DFT results

* C15H13NO7S (space group P-1): r2SCAN+rVV10 n-type DOS effective mass 9.1 m_e, effective density of states for electrons at T = 300 K 6.9e+20 cm^-3, energy of the next conduction band above the lowest one 0.05 eV, effective mass of holes 6.4 m_e, density-of-states mass m_d* for holes 5.3 m_e, valence band effective density of states N_v at 300 K 3.1e+20 cm^-3
* B4GeO9Rb2 (space group P21): r2SCAN n-type DOS effective mass 0.59 m_e, effective density of states for electrons at T = 300 K 1.1e+19 cm^-3, energy of the next conduction band above the lowest one 0.61 eV, effective mass of holes 40 m_e, density-of-states mass m_d* for holes 21 m_e, valence band effective density of states N_v at 300 K 2.4e+21 cm^-3
* Bi3K5Sn (space group P21/c): r2SCAN+rVV10 n-type DOS effective mass 0.10 m_e, effective density of states for electrons at T = 300 K 8.3e+17 cm^-3, energy of the next conduction band above the lowest one 0.50 eV, effective mass of holes 0.55 m_e, density-of-states mass m_d* for holes 0.89 m_e, valence band effective density of states N_v at 300 K 2.1e+19 cm^-3
* F6LiMoNa (space group C2/c): r2SCAN+U n-type DOS effective mass 20 m_e, effective density of states for electrons at T = 300 K 2.2e+21 cm^-3, gap to the next-higher conduction band in the same spin channel 0.00 eV, exchange splitting between the conduction band minima of the two spin channels 1.08 eV, effective mass of holes 32 m_e, density-of-states mass m_d* for holes 16 m_e
* La3PuS8Tl4 (space group R-3m): r2SCAN+rVV10 n-type DOS effective mass 10 m_e, effective density of states for electrons at T = 300 K 8e+20 cm^-3, gap to the next-higher conduction band in the same spin channel 0.05 eV, density-of-states mass m_d* for holes 13 m_e, valence band effective density of states N_v at 300 K 1.1e+21 cm^-3, separation of the two highest valence bands in the VBM spin channel 0.11 eV
* ClCrSe (space group P3m1): r2SCAN+rVV10 n-type DOS effective mass 3.3 m_e, effective density of states for electrons at T = 300 K 1.5e+20 cm^-3, gap to the next-higher conduction band in the same spin channel 0.25 eV, exchange splitting between the conduction band minima of the two spin channels 0.56 eV, effective mass of holes 2.9 m_e, density-of-states mass m_d* for holes 6.6 m_e
* Cl4CrCsH18N6O8 (space group R-3): r2SCAN+U+rVV10 n-type DOS effective mass 12 m_e, effective density of states for electrons at T = 300 K 9.8e+20 cm^-3, gap to the next-higher conduction band in the same spin channel 0.01 eV, exchange splitting between the conduction band minima of the two spin channels 0.28 eV, effective mass of holes 11 m_e, density-of-states mass m_d* for holes 13 m_e
* demicheleite-(Br) (BiSBr) (space group Pnma): r2SCAN+rVV10 n-type DOS effective mass 1.4 m_e, effective density of states for electrons at T = 300 K 4.2e+19 cm^-3, energy of the next conduction band above the lowest one 0.00 eV, effective mass of holes 1.5 m_e, density-of-states mass m_d* for holes 2.5 m_e, valence band effective density of states N_v at 300 K 9.6e+19 cm^-3
* C30H32N2 (space group P-1): r2SCAN+rVV10 n-type DOS effective mass 5.8 m_e, effective density of states for electrons at T = 300 K 3.5e+20 cm^-3, energy of the next conduction band above the lowest one 0.01 eV, density-of-states mass m_d* for holes 17 m_e, valence band effective density of states N_v at 300 K 1.8e+21 cm^-3, energy separation ΔE to the next valence band 0.12 eV
* Cs2TlCl3 (space group R-3c): r2SCAN+rVV10 n-type DOS effective mass 3.4 m_e, effective density of states for electrons at T = 300 K 1.6e+20 cm^-3, energy of the next conduction band above the lowest one 0.00 eV, effective mass of holes 0.81 m_e, density-of-states mass m_d* for holes 0.78 m_e, valence band effective density of states N_v at 300 K 1.7e+19 cm^-3
* Fr2NaMoCl6 (space group Fm-3m): r2SCAN+U+rVV10 n-type DOS effective mass 1.1 m_e, effective density of states for electrons at T = 300 K 3.1e+19 cm^-3, gap to the next-higher conduction band in the same spin channel 0.23 eV, effective mass of holes 3.3 m_e, density-of-states mass m_d* for holes 4.1 m_e, valence band effective density of states N_v at 300 K 2.1e+20 cm^-3
* CrNbO6Sr2 (space group C2/m): r2SCAN+U n-type DOS effective mass 1.8 m_e, effective density of states for electrons at T = 300 K 6.1e+19 cm^-3, gap to the next-higher conduction band in the same spin channel 0.32 eV, effective mass of holes 2.8 m_e, density-of-states mass m_d* for holes 4.4 m_e, valence band effective density of states N_v at 300 K 2.3e+20 cm^-3
* Al4CuGaSe8 (space group P-42m): r2SCAN n-type DOS effective mass 0.31 m_e, effective density of states for electrons at T = 300 K 4.3e+18 cm^-3, energy of the next conduction band above the lowest one 0.42 eV, effective mass of holes 1.5 m_e, density-of-states mass m_d* for holes 4.8 m_e, valence band effective density of states N_v at 300 K 2.6e+20 cm^-3
* CuGeIrS4 (space group Imma): r2SCAN n-type DOS effective mass 0.50 m_e, effective density of states for electrons at T = 300 K 8.8e+18 cm^-3, energy of the next conduction band above the lowest one 0.28 eV, effective mass of holes 0.69 m_e, density-of-states mass m_d* for holes 1.5 m_e, valence band effective density of states N_v at 300 K 4.5e+19 cm^-3
* NaTi2(P2O7)2 (space group P1): r2SCAN+U n-type DOS effective mass 10 m_e, effective density of states for electrons at T = 300 K 8.5e+20 cm^-3, gap to the next-higher conduction band in the same spin channel 0.01 eV, exchange splitting between the conduction band minima of the two spin channels 0.00 eV, effective mass of holes 23 m_e, density-of-states mass m_d* for holes 8.7 m_e
* BCaHO3 (space group P21/c): r2SCAN n-type DOS effective mass 0.53 m_e, effective density of states for electrons at T = 300 K 9.6e+18 cm^-3, energy of the next conduction band above the lowest one 0.96 eV, effective mass of holes 3.5 m_e, density-of-states mass m_d* for holes 6.9 m_e, valence band effective density of states N_v at 300 K 4.5e+20 cm^-3